| crystal | space group | functional | result |
|---|---|---|---|
| surface of HO–Si–CH2–Si–F dimers at an applied strain of +1.5% | - | VASP (PBE, half hole) | O 1s shift -0.89 eV; Si 2p shift of the right atom 1.33 eV |
| PbOF(010) slab | P2/c | optB86b-vdW | surface energy 0.34 J/m2 |